DFT results

Q: What does HSE06 give for W_Si in 3C-SiC (charge +1, 1 unpaired electron) (remark: from a small supercell, whose images affect the defect strongly; the force constants are rough)?
A: The stretching force constant between W and C (the 4 nearest C) is 16.8 eV/Å².